compound & symmetry & system & method & result \\
\hline
Ta2NiSe7 & C2/m & neutral Se vacancy, site 4i at 0.07 0 0.29, Se-rich & r2SCAN+rVV10 & unrelaxed E$_{form}$ 1.74 eV; net magnetic moment change Δμ 0.0 Bohr magnetons \\
gadolinium tantalum oxide (GdTaO$_{4}$) & P2/c, #13 & neutral Ta monovacancy, tantalum-rich environment & r²SCAN & unrelaxed E$_{form}$ 19.03 eV; net magnetic moment change Δμ 3 Bohr magnetons \\
shandite Ni$_{3}$Sn$_{2}$S$_{2}$ & - & neutral S monovacancy, sulfur-rich environment & r²SCAN & unrelaxed E$_{form}$ 2.66 eV; net magnetic moment change Δμ 0.0 Bohr magnetons \\
Mg4TeSe2S & P-4m2 & neutral Se vacancy, Se-rich & r2SCAN+rVV10 & unrelaxed E$_{form}$ 4.90 eV; net magnetic moment change Δμ 0.0 Bohr magnetons \\
Sr-Pd-Ga compound SrPd$_{5}$Ga$_{2}$ & Immm, #71 & neutral Sr monovacancy, strontium-rich environment & r²SCAN & unrelaxed E$_{form}$ 3.68 eV; net magnetic moment change Δμ 0.0 Bohr magnetons \\
barium palladium germanide (BaPdGe) & P2$_{1}$3, #198 & neutral Ba monovacancy, barium-rich environment & r²SCAN & unrelaxed E$_{form}$ 3.50 eV; net magnetic moment change Δμ 0.0 Bohr magnetons \\
Bi6 O20 P4 Sr1 & P$\bar{1}$, #2 & neutral Bi monovacancy, 2i site at (0.19, 0.7, 0.67), Bi-rich conditions & r²SCAN & unrelaxed E$_{form}$ 9.16 eV; net magnetic moment change Δμ 1 Bohr magnetons \\
yttrium germanide (Y$_{3}$Ge$_{5}$) & Fdd2, #43 & neutral Y monovacancy, 16b site (0.01, 0.17, 0.51), under Y-rich conditions & r²SCAN & unrelaxed E$_{form}$ 3.83 eV \\